Computed values

Compound & Space group & Functional & Elastic constant C44 [GPa] & Poisson's ratio (Hill average) & Longitudinal speed of sound in a polycrystal [km/s] & Transverse speed of sound in a polycrystal [km/s] & Elastic Debye temperature [K] \\
\hline
Zr2Ni2GeSb & I-42d & MACE-MPA-0 (machine-learned potential) & 79.91 & 0.279 & 5.871 & 3.252 & 411.1 \\